Computed values

Q: What does r2SCAN give for an O atom (bonded to 3 In and 1 Zn; 2.57 Å from the defect) at an O vacancy holding two H (charge 0; as two H on metals; the missing O was bonded to 4 In; nearest metals In at 2.1 Å, In at 2.2 Å, In at 2.4 Å, In at 2.6 Å and In at 3.8 Å) in amorphous In-Ga-Zn oxide (In:Ga:Zn = 3:1:1) (remark: not checked against measurements; a learned potential made the glass; the structure isn't a minimum in HSE06; with the core hole its sign may differ)?
A: The O 1s binding energy shift in the initial-state approximation, relative to the O mean in the pristine film is -0.23 eV and the O 1s binding energy shift without final-state effects, relative to the same atom in the absence of the defect is -0.08 eV.

Q: What does r2SCAN give for the nonpolar Pbcn phase of HfO<sub>2</sub> with 6.25% cation-site Sc and 3.12% anion-site H substitution (stress-free, one quasi-random Hf30Sc2O62H2 cell) (remark: not checked against measurements)?
A: The energy above the polar orthorhombic phase (Pca2_1) is 36.3 meV per formula unit.

Task: estimate the HSE06 result for Co on Ti's site in tetragonal SrTiO3 (I4/mcm) (charge -2, spin 3/2, about Ci symmetry, nucleus: Ti with 6 O at 1.81 to 2.05 Å, 3.86 Å from the atom with the most spin, mean of 4 alike) (remark: hardly checked against measurements for such a metal; some of the distortion may be the host's own).
Answer: ⁴⁷Ti Fermi contact term a<sub>iso</sub> -1.15 MHz and axial component of the ⁴⁷Ti hyperfine tensor, (A∥ − a<sub>iso</sub>)/2 -0.21 MHz

Task: estimate the r²SCAN on HSE06 geometries result for the Be<sub>C</sub>–Si<sub>C</sub> pair in C (Fd-3m) (charge -1, spin 1/2, about C3v symmetry, nucleus: C with 3 C at 1.51 to 1.53 Å and 1 Be at 1.61 Å, 2.51 Å from the atom with the most spin, mean of 3 alike).
Answer: net unpaired spin inside the atomic Voronoi polyhedron 0.062 electrons

Q: What does PBEsol give for the band of the symmetric N-H stretch of weakly hydrogen-bonded NH2 bonded to Hf and Si (one mode per cell) at the reacting site after the step N-Hf(NH2)(NEtMe)2* + NH3 → N-Hf(NH2)2(NEtMe)* + HNEtMe (earlier: Hf(NEtMe)4 binds at N-H and loses NEtMe as HNEtMe, then NH3 replaces the grafted group's NEtMe with NH2, releasing HNEtMe) on β-Si3N4(0001) with 6.0 NH2 and 6.0 NH per nm² (1.5 nm² cell) (remark: the product may have lower forms)?
A: The bond length averaged over the stretching bonds is 1.027 Å.

Task: estimate the PBE0-D3(BJ)//ωB97X-D3(BJ) result for the reactant complex (RC) for the ligand-exchange reaction Hf(C<sub>2</sub>H<sub>5</sub>)Cl<sub>3</sub> + Zn(C<sub>2</sub>H<sub>5</sub>)<sub>2</sub> → Hf(C<sub>2</sub>H<sub>5</sub>)<sub>2</sub>Cl<sub>2</sub> + Zn(C<sub>2</sub>H<sub>5</sub>)Cl in the gas phase (singlet) (remark: not checked against measurements).
Answer: ΔH(298 K) relative to separated reactants -20.1 kJ mol⁻¹

Task: estimate the r²SCAN ΔSCF on r²SCAN+rVV10 geometries result for a Cl atom (bonded to Ti; one of 2 alike) of intact adsorbed TiCl4 on hydroxylated (-111) face of monoclinic-phase ZrO<sub>2</sub> bearing 4.5 bridging OH groups per square nanometer (coverage 0.75 per nm²) (remark: not checked against measurements; a bond of the surface opens).
Answer: ΔBE(Cl 2p3/2) vs. Cl bonded to Ti in TiCl<sub>4</sub>(g) -3.19 eV, initial-state contribution to the chlorine 2p3/2 chemical shift from chlorine bonded to titanium in TiCl<sub>4</sub> vapour -1.98 eV and screening contribution to the Cl 2p3/2 binding energy shift with respect to Cl bound to Ti in gaseous TiCl<sub>4</sub> -1.21 eV

Q: What does HSE06 give for the Ge<sub>Al</sub>–Zn<sub>Al</sub> pair in 2H-AlN (charge +1, spin 1/2, about C1 symmetry, nucleus: Al with 4 N at 1.87 to 1.90 Å, 1.9 Å from the atom with the most spin, the lower in isotropic coupling's size of 2 such)?
A: The ²⁷Al nuclear quadrupole coupling constant (NQCC) is 5.05 MHz, the quadrupole asymmetry parameter is 0.46, the net unpaired spin inside the atomic Voronoi polyhedron is -0.003 electrons, the net s-electron spin within the atom's projector augmented-wave sphere is -0.003 electrons, the p-projected spin magnetization within the atom's PAW sphere is -0.004 electrons and the atomic d spin population ρ<sub>d</sub> (PAW sphere) is 0.003 electrons.

Task: estimate the r2SCAN result for a Ga atom (bonded to 6 O; 3.81 Å from the defect) at an O vacancy with one H 2.4 Å away (charge -1; as H on metal; the missing O was bonded to 3 Ga; the metals nearest to the vacant site are Ga at 1.4 Å, Zn at 2.0 Å, Ga at 2.3 Å, Zn at 3.0 Å and Ga at 3.2 Å) in a-InGaZnO (In:Ga:Zn = 1:2:1) (remark: not checked against measurements; a learned potential made the glass; metals trap two of the electrons, and in HSE06 such forms are almost never as stable as charge +1; without the cell's charged background, about 0.2 eV higher per unit of positive charge; with the core hole its sign may differ).
Answer: Ga 1s binding energy shift in the initial-state approximation, relative to the Ga mean in the pristine film 0.26 eV and Ga 1s binding energy shift without final-state effects, relative to the same atom in the absence of the defect -0.01 eV

Q: What does HSE06 (partly with r²SCAN force constants) + T-matrix and Boltzmann transport give for an As<sub>Hf</sub> center in m-HfO<sub>2</sub> (charge +1, no free-carrier scattering, 1e20 defects/cm³, averaged over directions) (remark: the same calculation in r2SCAN missed its lab check on dopants that give free carriers; the defect's scattering is probably a little low; the host's anharmonic force constants fit less well than usual)?
A: The κ<sub>L</sub> (300 K, defect IFC perturbation only) is 11.0 W/m-K.

Q: What does rev-vdW-DF2 on r²SCAN+rVV10 geometries give for the reaction Zn-O + H2 → Zn-H + H-O of one molecule with one Zn-O bond in Zn<sub>2</sub>SiO<sub>4</sub> (amorphous) (at one 3.4 Å bond picked for a low transition state, with the attacked Zn bonded to 3 O, and the leaving O to 1 Si and 1 Zn at angles of 107° and 120° to the bond) (remark: not checked against measurements; a learned potential made the glass; other bonds change too; the search is unsure in glasses with a metal; counted from a lower form of the glass)?
A: The initial-state energy (molecule next to the bond) referenced to the free gas and the bare glass is 0.05 eV.

Task: estimate the r2SCAN result for an O atom (neighbours Zn at 2.06 Å (which has 3 O), In at 2.12 Å (5 O), In at 2.17 Å (5 O), In at 2.33 Å (6 O); 2.72 Å from the defect) at an O vacancy (charge 0; the missing O was bonded to 1 In and 3 Zn; nearest metals Zn at 1.6 Å, Zn at 1.8 Å, Zn at 1.8 Å, In at 2.6 Å and Zn at 3.1 Å) in amorphous In-Zn mixed oxide with a molar In-to-Zn ratio of 1:3 (remark: such values missed their lab check; a learned potential made the glass).
Answer: ¹⁷O QCC (C_Q) -3.73 MHz and η (EFG) 0.42

Task: estimate the rev-vdW-DF2 result for an ordered monolayer of the thiol C6H6S (R-SH → RS* + H*, R = phenyl, H* on a surface anion) on Al<sub>2</sub>O<sub>3</sub>(1-102) (α phase, clean surface) (2.74 molecules per nm², 2 per cell) (remark: this kind of calculation missed its lab check; such changes were mostly too negative).
Answer: ΔΦ (vacuum level shift, no band bending) 0.00 eV

Q: What does harmonic transition-state theory on optB88-vdW//rev-vdW-DF2 give for the dissociation of Al(N(CH<sub>3</sub>)<sub>2</sub>)Cl<sub>2</sub>* into Al(N(CH<sub>3</sub>)<sub>2</sub>)Cl* and Cl* on Al-terminated Ni<sub>2</sub>Al<sub>3</sub>(10-11) (remark: the same calculation in rev-vdW-DF2 missed its lab check on barriers)?
A: The log10 of the forward rate constant in s⁻¹ at 200 °C is 9.4, the log10 of the forward rate constant in s⁻¹ at 300 °C is 10.1, the log10 of the forward rate constant in s⁻¹ at 400 °C is 10.5, the common logarithm of the rate constant of the back reaction in s⁻¹ per site, at 300 °C and unit coverages is 10.4 and the log10 of the reactive sticking probability at 300 °C is 0.0.

Task: estimate the HSE06 + transition-state theory with a kT/h prefactor result for near-interface trivalent silicon (two Si back bonds, one O back bond), HfSiO<sub>4</sub> on Si(001) (0.6 Å into the Si from interface 2, the lower (001) face of Si against HfSiO4, total charge 0, reaction: Si-H + H2O → Si-OH + H2) (remark: one path at one site in one model; not checked against measurements).
Answer: log10 k<sub>f</sub> (k<sub>f</sub> in s⁻¹, ZPE-corrected) at 125 °C -5.7, log10 k<sub>f</sub> (k<sub>f</sub> in s⁻¹, ZPE-corrected) at 400 °C 2.1, log10 k_−1 (k_−1 in s⁻¹, reverse step, ZPE-corrected) at 125 °C -4.9 and log10 k_−1 (k_−1 in s⁻¹, reverse step, ZPE-corrected) at 400 °C 2.6

Task: estimate the r²SCAN+rVV10 result for the etch step (*Ge)(*GeH)2Ge• + BCl3(g) → (*Ge)(*GeH)2GeCl + BCl2(g) (the dangling bond taking Cl from BCl3) on H-covered Ge(110) with one adatom bound to each topmost Ge (1.36 nm² cell) (remark: this method missed its lab check on barriers; semilocal DFT tends to lower or remove radicals' barriers; the product is barely a minimum).
Answer: energy barrier for the back reaction from the adsorbed product complex 0.01 eV

Q: What does HISS give for the Be<sub>Si</sub>–Cl<sub>C</sub> pair in 4H-SiC (on the hexagonal site of C and the quasi-cubic site of Si, net spin 1 μB at charge 0 and 0 μB at charge -1) (remark: depends on the cell's size; such barriers missed their lab check, and real ones can be far lower)?
A: The electron capture barrier E<sub>b</sub> (classical, CCD, initial charge state q = 0) is 0.00 eV and the Marcus barrier for electron capture in charge state 0 is 0.01 eV.

Q: What does ωB97M-V/SMD//B3LYP-D4 with no outer waters give for aqueous [La(SO4)2(H2O)7]⁻ (capped square antiprismatic, singlet, ligand bound by 2 sulfuryl O; ligand, in any protonation state: sulfate)?
A: The net atomic charge of lanthanum from intrinsic atomic orbitals is 1.61 e, the average charge of one SO<sub>4</sub> ligand from intrinsic atomic orbital analysis is -1.58 e, the mean q<sub>IAO</sub> per H₂O ligand is 0.08 e and the max q<sub>IAO</sub>(H) is 0.425 e.

Q: What does r²SCAN + defect scattering theory give for interstitial O next to a vacancy of Al in Pd2Al3 (P-3m1) (vacancy on the 2d Al site) (remark: not checked against measurements; only metastable, as the same atoms are lower as a pair)?
A: The Δρ<sub>0</sub>,avg/c in the dilute limit is 27.1 μΩ cm per at.%, the a-axis residual resistivity per atomic percent in the dilute limit is 22.6 μΩ cm per at.% and the Δρ<sub>0</sub>,c per at.% in the dilute limit is 36.1 μΩ cm per at.%.

Q: What does LAK on r²SCAN geometries give for an In atom (bonded to 5 O at 2.10 to 2.23 Å) in amorphous In-Ga mixed oxide with a molar In-to-Ga ratio of 3:1 (defect-free, quenched sample 7) (remark: such values missed their lab check, which had only other elements; a learned potential made the glass)?
A: The ¹¹⁵In NMR quadrupolar coupling parameter C_Q is 183 MHz.

Task: estimate the LAK on r²SCAN geometries result for an O atom (bonded to 1 Ga and 3 Zn; 3.43 Å from the defect) at interstitial H (charge +1; as a hydroxyl; nearest metals Zn at 2.4 Å, Zn at 2.5 Å, Zn at 2.6 Å, Zn at 2.8 Å and Zn at 2.8 Å) in amorphous Ga-Zn oxide (Ga:Zn = 1:5) (remark: such values missed their lab check; a learned potential made the glass).
Answer: ¹⁷O QCC (C_Q) -3.74 MHz

Q: What does LAK on r²SCAN geometries give for a Zn atom (bonded to 4 O; 3.20 Å from the defect) at an O vacancy (charge +2; the missing O was bonded to 1 Ga and 3 Zn; nearest metals Zn at 2.2 Å, Zn at 2.3 Å, Zn at 2.3 Å, Ga at 2.7 Å and Zn at 3.2 Å) in a-InGaZnO (In:Ga:Zn = 1:1:2) (remark: such values missed their lab check; a learned potential made the glass)?
A: The nuclear quadrupole coupling constant C_Q of ⁶⁷Zn is -26.5 MHz.

Q: What does RPBE//rev-vdW-DF2 give for Rh(CH2CHCH2)(CO)2 adsorbed on Si-terminated MnP-type RhSi(011) (axes b < a < c) precovered with 7.6 CH3 per nm² (1.58 nm² cell) (remark: the search may have missed a lower arrangement of the layer; a rough estimate, and no saddle; the path's top lies elsewhere)?
A: The penetration barrier through the adlayer, relative to the gas-phase molecule is 2.71 eV.

Task: estimate the r²SCAN+rVV10//rev-vdW-DF2 result for the reaction MoO2Br2* + SiI3* → MoO2Br* + SiBrI3* on Mo/Si-terminated tetragonal MoSi2(110) (remark: this method puts whole depositions too far uphill).
Answer: surface reaction energy ΔE, each adsorbate in its own cell 0.85 eV

Q: What does r²SCAN with semicore states give for an O atom (bonded to 3 In and 1 Ga at 1.86 to 2.60 Å) in a-InGaZnO (In:Ga:Zn = 3:2:1) (defect-free, quenched sample 8) (remark: such values missed their lab check; a learned potential made the glass)?
A: The ¹⁷O QCC (C_Q) is -3.77 MHz.

Task: estimate the ωB97M-V/C-PCM//B3LYP-D4 result for the Si-O bond-breaking step in wet etching of Ti silicate by aqueous HF plus H<sub>3</sub>O⁺ (cluster model SiF<sub>3</sub>-OTi(OH)<sub>3</sub>) (3 further explicit waters, etchant at 1 mol/L, its parts already together, associative path) (remark: this method missed its lab check; includes the metal's uptake of water; the metal may hold too few waters; forms with a further bridge, which can be much lower, were left out).
Answer: ΔG<sub>RC</sub> relative to isolated reactants (T = 25 °C) -2.1 kJ mol⁻¹, first transition-state Gibbs energy referenced to infinitely separated reactants (silicon–fluorine bond formation and 2 hydrogen transfers, 25 °C) 3.3 kJ mol⁻¹, Gibbs free energy of the first intermediate (adduct) relative to the separated reactants at 25 °C -25.7 kJ mol⁻¹, ΔG(separated reactants → transition state 2) for forming the Si–O bond at 25 °C -12.3 kJ mol⁻¹, relative Gibbs energy of the adduct INT2 (25 °C, separated reactants as zero) -32.4 kJ mol⁻¹ and ΔG(isolated reactants → TS3) at 25 °C with Si-O bond breaking and H transfer in TS3 5.3 kJ mol⁻¹

Task: estimate the r²SCAN+rVV10 on rev-vdW-DF2 geometries result for an ordered monolayer of the phosphonic acid C11H25O4P (R-PO(OH)2 → RPO3H* + ½ H2, R = 11-hydroxyundecyl) on adsorbate-free Ta(110) surface (remark: not checked against measurements; a small difference, which magnifies errors).
Answer: reaction energy ΔE<sub>r</sub> per molecule inserted into the monolayer (from 3.72 to 4.35 molecules/nm², negative if downhill) -4.0 eV and reaction energy ΔE<sub>r</sub> per molecule inserted into the monolayer (from 4.35 to 5.21 molecules/nm², negative if downhill) -3.5 eV

Task: estimate the r2SCAN result for V substituted at the Nb position in non-crystalline Ni<sub>60</sub>Nb<sub>40</sub> (mean over sites) (remark: not checked against measurements; a learned potential made the glass; only 2 sites gave a value; sites were chosen for an easy hop of the host's atom).
Answer: vacancy binding energy, E<sub>b</sub>, with a neighbouring Nb vacancy (positive if attractive) -0.14 eV and barrier to jump into a neighbouring Nb vacancy 0.75 eV

Task: estimate the RPBE result for a single gold adatom at a close-packed step of Nb(110) (remark: the same calculation in r2SCAN+rVV10 missed its lab check on barriers; the slab's magnetism may be an artefact).
Answer: E<sub>a</sub> for hopping on the upper terrace 0.315 eV, E<sub>d</sub> for hopping along the lower side of the step edge 0.316 eV, activation energy for hopping down over the step edge, starting at the upper edge 0.301 eV, Schwoebel barrier for hopping over the step edge (descent saddle less terrace saddle) 0.094 eV, push-out barrier for step descent, from the upper edge 0.909 eV and E<sub>ES</sub> (exchange), descent saddle relative to terrace saddle 0.702 eV

Q: What does HSE06 give for a Cl<sub>i</sub> center in yttrium aluminum garnet (Y<sub>3</sub>Al<sub>5</sub>O<sub>12</sub>) (remark: a lower state may be missing; the guest may have taken a host atom's site; this method missed its lab check on levels)?
A: The zero-phonon line (ZPL) for hole capture at q = -1 is 3.22 eV, the lattice reorganization energy λ (h⁺ capture, initial q = -1) is 2.16 eV, the luminescence band maximum for radiative capture of a hole by the defect with charge -1 is 1.06 eV and the emission linewidth at room temperature for hole capture by the -1 charge state is 0.88 eV.

Q: What does HSE06 give for an O vacancy near the interface of a-Al<sub>2</sub>O<sub>3</sub> on In<sub>2</sub>O<sub>3</sub>(001) in the bixbyite (Ia-3) structure (7.2 Å into the bixbyite In2O3 from interface 2, at a site bonded to 4 In) (remark: one site in one model)?
A: The total spin magnetization in charge state 0 is 0.00 μ_B and the shortest In-In distance across the vacancy in charge state 0 is 3.35 Å.

Q: What does r²SCAN+rVV10//rev-vdW-DF2 give for the reaction Mo(N(CH<sub>3</sub>)<sub>2</sub>)4* → Mo(CH<sub>3</sub>NCH<sub>2</sub>)(N(CH<sub>3</sub>)<sub>2</sub>)3* + H* on Mo(110) precovered with 9.1 CO per nm² (1.75 nm² cell) (remark: the same calculation in rev-vdW-DF2 missed its lab check on clean surfaces' barriers; it binds differently on the clean surface)?
A: The ΔE<sub>TS</sub> relative to the clean surface (gas-phase reference for both) is 1.27 eV.